| compound | symmetry | case | method | remark | result |
|---|---|---|---|---|---|
| Hf(NH3)Br3 adsorbed on Hf/N-terminated HfN(100) | - | - | r2SCAN+rVV10//rev-vdW-DF2 | the same calculation in rev-vdW-DF2 missed its lab check; the program warned about an electronic state | formation energy referenced to solid Hf and gas-phase HBr, NH₃ and H₂ -8.79 eV |
| CO₂ on p(2×1)-O/Mo(110), 0.5 ML O in threefold hollows | - | 0.89 intact molecules per nm² | r2SCAN+rVV10 | - | distortion energy of the surface on adsorption 0.58 eV; E(adsorbate in adsorbed geometry) − E(relaxed free adsorbate) 3.54 eV; ΔE_int of the deformed adsorbate and slab -4.68 eV; nonlocal correlation contribution to the adsorption energy (dispersion) -0.31 eV; ΔE_ZPE on adsorption 0.00 eV; highest-frequency harmonic mode of the adsorbate 1433 1/cm |
| SrZrO₃ crystallized in a perovskite lattice | - | monodomain P21/m phase under -3% (001) epitaxial strain, pseudocubic axes chosen so that a ≤ b, 0 K, lattice vectors fixed | DFT-PBEsol | not checked against measurements | orientationally averaged static dielectric constant 39.6; out-of-plane ε(0) 61.7; a-axis static dielectric constant 27.5; static permittivity in the b direction 29.4; static dielectric constant along c 61.8 |
| elementary step CH₂CH* + * → CH₂C* + H* on Ni(111) | - | - | rev-vdW-DF2 | not checked against measurements | energy change of the surface reaction, each species adsorbed on its own -0.34 eV |
| bare W(110) surface | - | S atom (bonded to 3 W of the surface) of reacted thiophene (split into C4H4 (on W) and S (on W)), adsorbed at a surface density of 0.88 × 10¹⁴ per cm² | PBEsol ΔSCF on r2SCAN+rVV10 geometries | not checked against measurements; other products may be lower | core-level S 2p3/2 binding-energy shift (relative to S bonded to 2 C in gaseous thiophene, after adding the adsorbate-free surface's work function) -3.18 eV |
| wurtzite AlN alloyed with Lu at 16.7% of the cation sites | - | (0001) layer biaxially strained by -2%, one quasi-random Al₄₀Lu₈N₄₈ structure, one polar domain | r2SCAN+rVV10 | not checked against measurements | piezoelectric stress coefficient e33 1.36 C/m2; piezoelectric stress coefficient e31 -0.75 C/m2; piezoelectric stress coefficient e15 -0.47 C/m2; piezoelectric stress constant e31,f of a clamped thin film -1.26 C/m2 |
| bare β-Si3N4(0001) | - | N atom (bonded to H and 2 C, and to Si of the surface; donating an H bond to N) of intact adsorbed HNMe2, coverage 0.67 per nm² | r2SCAN on r2SCAN+rVV10 geometries | the surface is metastable, as it has a lower form | ground-state Bader charge of N -1.42 e; final-state Bader charge of N, including the core-hole charge -1.31 e; change in adsorbate Bader electron population from the ground state to the core-hole state (overestimates electron transfer) 0.22 |
| bulk SnO₂ (P42/mnm) in which Ge substitutes for 4.17 mol% of the Sn (dopant density 1.1×10²¹ cm⁻³) | - | periodic neutral impurities, r2SCAN lattice of the undoped host, spin-orbit coupling neglected | DFT-r2SCAN | the same calculation in HSE06 missed its lab check | computed doped-minus-undoped band gap difference using the host-like band edges -0.136 eV |
| In-Ga-O in the amorphous phase (In:Ga at. ratio 1:2) | - | O atom (bonded to 2 In and 1 Ga; 3.13 Å from the defect) at interstitial H (charge +1; as a hydroxyl; nearest metals Ga at 2.3 Å, In at 2.5 Å, In at 2.5 Å, Ga at 2.7 Å and Ga at 2.9 Å) | LAK on r2SCAN geometries | such values missed their lab check; a learned potential made the glass; the sign means little, as η is near 1 | ¹⁷O QCC (C_Q) 4.45 MHz |
| dissociative electron capture by Ge(SiH₃) to form Ge + SiH₃⁻ in the gas phase | - | - | CCSD(T)//ωB97X-D3(BJ) | not checked against measurements; an atom's spin-orbit lowering may be too small | thermochemical reaction threshold ΔE(0 K) 0.93 eV |
| gas-phase dissociative ionization e⁻ + GeEtCl2 → GeCl2 + C2H5⁺ + 2 e⁻ | - | - | PBE0-D3(BJ)//ωB97X-D3(BJ) | not checked against measurements | thermochemical reaction threshold ΔE(0 K) 9.36 eV |
| In-Zn-O in the amorphous phase (In:Zn at. ratio 1:3) | - | O atom (bonded to 1 In and 3 Zn; 3.03 Å from the defect) at interstitial H (charge -1; as a hydroxyl; nearest metals Zn at 2.4 Å, Zn at 2.5 Å, Zn at 2.6 Å, Zn at 2.6 Å and Zn at 2.7 Å) | DFT-r2SCAN | such values missed their lab check; a learned potential made the glass; it may ionize in a larger cell; metals trap two of the electrons, and in HSE06 such forms are almost never as stable as charge +1; the sign means little, as η is near 1 | ¹⁷O QCC (C_Q) -1.75 MHz; asymmetry parameter η of the electric field gradient tensor 0.91 |
| OH⁻ attack on Si(SiH₃)₃-H (a cluster representing silicon) with Si–H cleavage in water | - | with 3 extra explicit water molecules and 1 M etchant, via an associative route | DLPNO-CCSD(T)/CBS//B3LYP-D4 plus ωB97M-V/SMD solvation | this method missed its lab check | activation free energy at 25 °C (largest rise from the reactants or any earlier minimum) 88.3 kJ mol⁻¹; log10 of the reaction rate per bond in 1/s from the Eyring equation at 25 °C with 1 M etchant -2.7 |
| V_Si near the Si₃N₄/Si(001) interface | - | depth 3.8 Å in Si (interface 2), site coordinated by 4 Si | DFT-HSE06 | one site in one model; this method missed its lab check | isotropic part of the 29Si hyperfine tensor at the atom with the largest spin, charge state +1 -121.9 MHz |
| one Au atom on free-standing single-layer trigonal-prismatic (1H) MoS₂ with one top-face S vacancy, at 6% biaxial tensile strain | - | - | rev-vdW-DF2 on r2SCAN+rVV10 geometries | the same calculation in r2SCAN+rVV10 missed its lab check | binding strength at the deepest site, measured from the isolated atom (positive if bound) 3.88 eV; most favorable site energy, adatom on the perfect sheet as reference -2.97 eV |
| B-Ta₂O₅ | - | point defect Pᵢ, chemical potentials referenced to the elemental phases | DFT-HSE06 | a lower state may be missing; an unsure finite-size correction; not checked against measurements | formation energy with the Fermi level at midgap -2.53 eV; favoured charge state with the Fermi energy at the middle of the band gap 5 e; formation energy in the +5 charge state with the Fermi level at the valence band maximum -14.43 eV |
| the gas-phase reaction InH2I → InHI + H | - | - | a collision-limit estimate on CCSD(T)//PBE0-D3(BJ) | not checked against measurements | upper-limit estimate of log10(k∞ / s⁻¹) at T = 200 °C -14.7; upper-limit estimate of log10(k∞ / s⁻¹) at T = 300 °C -9.2; upper-limit estimate of log10(k∞ / s⁻¹) at T = 400 °C -5.3 |
| gas-phase reaction SiH3(nBu) → SiH4 + C4H8 | - | C4H8: 1-butene | transition-state theory on ωB97M(2)//PBE0-D3(BJ) | not checked against measurements | log10 of the first-order rate coefficient at the high-pressure limit, in s⁻¹, at 200 °C -22.7; log10 of the first-order rate coefficient at the high-pressure limit, in s⁻¹, at 300 °C -16.4; log10 of the first-order rate coefficient at the high-pressure limit, in s⁻¹, at 400 °C -12.0 |
| CH₄/anatase-TiO₂(101), clean surface | - | 0.86 intact molecules per nm² | r2SCAN+rVV10 | - | shortest H_ads–Ti_surf bond distance 2.60 Å; largest C-H bond length change upon adsorption 0.004 Å |
| SiF₂I₂* → SiFI₂* + F* on the Si-terminated tetragonal WSi₂(112) surface | - | - | r2SCAN+rVV10//rev-vdW-DF2 | the same calculation in rev-vdW-DF2 missed its lab check; a lower path, on which other bonds change too, may exist | forward barrier Ea,fwd, referenced to the adsorbed reactant 0.90 eV; ETS relative to the gas-phase reactant 0.34 eV |
| reaction Ti(CH3)2Cp2* → Ti(cyclo[CCHCHCHCH])(CH3)2(Cp)* + H* on Si-terminated C54-TiSi2(111) precovered with 17.6 Ti per nm² | - | supercell area of 1.82 nm² | optB88-vdW//rev-vdW-DF2 | the same calculation in rev-vdW-DF2 missed its lab check on clean surfaces' barriers; the program warned about an electronic state; it may split as it lands; the barrier may be too low, as DFT didn't follow the whole path | forward barrier Ea,fwd, referenced to the adsorbed reactant 0.07 eV |
| baddeleyite-type HfO₂ | - | V_Hf-V_O, charge -3, spin 1/2, on the O site with 3 Hf at a mean 2.08 Å, about C1 symmetry, nucleus: O with 4 Hf at 2.15 to 2.23 Å, 2.23 Å from the atom with the most spin | DFT-HSE06 | - | Fermi contact hyperfine coupling a_iso of ¹⁷O -9.21 MHz; ¹⁷O anisotropic HFCC A_aniso (A∥ = A_iso + 2A_aniso) -1.55 MHz; spin-up minus spin-down electron count in the atom's Voronoi cell 0.012 electrons; local s-channel spin population (PAW-sphere projection) 0.001 electrons; spin-up minus spin-down p occupation in the atom's PAW sphere 0.006 electrons |
| gas-phase RhCl₃ + SiH₃ → RhCl₂ + SiH₃Cl abstraction transition state | - | on the doublet potential energy surface | ωB97X-D3(BJ) | - | bond-breaking Rh···Cl distance 2.31 Å; Mayer bond order for the Rh-Cl bond being cleaved 0.64; r(Si–Cl) for the bond being formed 2.31 Å; forming-bond Si-Cl Mayer BO 0.63 |
| reaction TaCl₄(g) + e⁻ → TaCl₃⁻(g) + Cl(g) | - | - | r2SCAN-D4//ωB97X-D3(BJ) | not checked against measurements; a ground state's spin is unsure | thermochemical reaction threshold ΔE(0 K) 3.15 eV |
| NiAl | Pm3̄m | point defect Pt_Al, chemical-potential range limited by precipitation of the pure elements or by vacancies forming spontaneously, without other compounds as competing phases | optB86b-vdW on r2SCAN geometries | not checked against measurements | solution energy of Pt under Ni-rich conditions, relative to bulk Pt -0.64 eV; solution energy of Pt under Al-rich conditions, relative to bulk Pt 0.42 eV |
| interstitial C at the coincidence interface of Si-terminated NiSi2(111) with Ta-terminated WC-type TaN(0001) | - | one solute atom per 0.88 nm², matched at 7:12 surface cells, rotated by 10.9°, TaN strained by -1% and -1% | DFT-r2SCAN | not checked against measurements; an idealized interface, with no sites tried inside the TaN; the host has moments that may be an artifact; the conductor would break within itself first | ΔEFS of an interstitial solute, bulk NiSi₂ site to TaN fracture surface (negative if bound) -3.83 eV |
| surface reaction [Al(CH₃CH(CH₂)CH₃)Br]_ad → [Al(CH₃CH(CH₂)CH₃)]_ad + Br_ad on γ-TiAl(110) terminated by Al | - | - | harmonic transition-state theory on rev-vdW-DF2 | this method missed its lab check on barriers | log10 of the forward rate coefficient in s⁻¹ at 200 °C 11.1; log10 of the forward rate coefficient in s⁻¹ at 300 °C 11.3; log10 of the forward rate coefficient in s⁻¹ at 400 °C 11.5; log10 of the reverse rate coefficient in s⁻¹ per surface site at 300 °C, for unit coverages of the reacting species 11.9 |
| In-Ga-Zn oxide (amorphous, 1:2:1 metal atomic ratio) | - | O atom (bonded to 1 In and 2 Ga at 1.86 to 2.06 Å), quenched structure 4, no defects | r2SCAN with semicore states | such values missed their lab check; a learned potential made the glass | ¹⁷O QCC (C_Q) 4.38 MHz |
| gaseous WPhCl5⁻ | - | doublet, anion of: pentachloro(phenyl)tungsten | ωB97X-D3(BJ) | - | centre-to-ligand W–C distance 2.182 Å; length of the shortest bond between central W and ligand Cl 2.297 Å; maximum centre-to-ligand W–Cl distance 2.389 Å; smallest angle subtended at tungsten by its carbon and chlorine neighbours 86 °; widest C–W–Cl angle 180 °; smallest angle between two W–Cl bonds at the same W atom 89 ° |
| dissociation of adsorbed SiBr into adsorbed Br and Si on Si-terminated tetragonal MoSi₂(112) | - | - | RPBE//rev-vdW-DF2 | not checked against measurements; the surface itself rearranges | energy change of the surface reaction, each species adsorbed on its own -0.61 eV |
| In-Ga-Zn oxide (amorphous, 2:1:1 metal atomic ratio) | - | O atom (bonded to 3 In and 1 Ga; 3.65 Å from the defect) at an O vacancy (charge +2; the missing O was bonded to 3 In; nearest metals In at 2.2 Å, In at 2.5 Å, Ga at 2.7 Å, Zn at 2.7 Å and Zn at 2.8 Å) | LAK on r2SCAN geometries | such values missed their lab check; a learned potential made the glass; includes a lasting rearrangement of the glass | ¹⁷O QCC (C_Q) 3.36 MHz |
| In-Zn-O in the amorphous phase (In:Zn at. ratio 5:1) | - | In atom (bonded to 6 O; 3.96 Å from the defect) at interstitial H (charge -1; as H on metal; nearest metals In at 1.9 Å, In at 2.0 Å, In at 2.7 Å, In at 2.9 Å and In at 3.4 Å) | LAK on r2SCAN geometries | such values missed their lab check, which had only other elements; a learned potential made the glass; usually not the lowest form at this charge; includes a lasting rearrangement of the glass | nuclear quadrupole interaction constant C_Q(¹¹⁵In) 238 MHz |